Experimentally, CdGeP2 (I-42d) has a band gap of 1.72 eV (chalcopyrite, 298 K, direct). At the LMBJ level, chalcopyrite CdGeP2 [I-42d] shows a calculated smallest direct gap of 1.662 eV.